Simulation summary

transition-state theory with Eckart tunneling on CCSD(T)//ωB97X-D3(BJ) predicts that the gas-phase silylation reaction WCl<sub>5</sub> + SiH<sub>4</sub> → W(SiH<sub>3</sub>)Cl<sub>4</sub> + HCl (remark: not checked against measurements; strong spin-orbit coupling is left out; its basis overbinds saddles with such heavy atoms, so the barrier is probably too low) has a log10 of the rate constant in cm³ molecule⁻¹ s⁻¹ (100 °C, high-pressure limit) of -28.8, a log10 of the rate constant in cm³ molecule⁻¹ s⁻¹ (200 °C, high-pressure limit) of -25.4, a log10 of the rate constant in cm³ molecule⁻¹ s⁻¹ (300 °C, high-pressure limit) of -23.1 and a log10 of the rate constant in cm³ molecule⁻¹ s⁻¹ (400 °C, high-pressure limit) of -21.5.
DD-r²SCAN gives Hg<sub>Si</sub> in beta-Si<sub>3</sub>N<sub>4</sub> (spin magnetic moments of 1 and 0 μB in charge states -3 and -4, respectively) (remark: it has rearranged away from the named sites; one charge is never the lowest (negative U); an unsure charge correction; such values missed their lab check) an emission width at 0 K (hole capture at charge -4) of 0.47 eV.
r²SCAN gives Al in Fm-3m, cubic (stretched along [211], otherwise unconstrained) a lowest phonon frequency (over a small supercell's wavevectors without the translations, negative if imaginary, at 10% tensile strain) of 2.38 THz and a lowest phonon frequency (over a small supercell's wavevectors without the translations, negative if imaginary, at 12.5% tensile strain) of 1.50 THz.
PBE0-D3(BJ)/SMD//B3LYP-D4 gives the aqueous reaction H15FSi10 (SMILES F[SiH]1[SiH]2[SiH2][SiH]3[SiH2][SiH]([SiH2]2)[SiH2][SiH]1[SiH2]3) + H2O2 → H15FOSi10 (SMILES F[SiH]1O[SiH]2[SiH2][SiH]3[SiH2][SiH]([SiH2]2)[SiH2][SiH]1[SiH2]3) + H2O (non-ionized species at 1 mol·L⁻¹ in pure water, solvent not modeled explicitly) (remark: checked against only a few measurements) a Gibbs energy of reaction at 25 °C of -474.2 kJ/mol.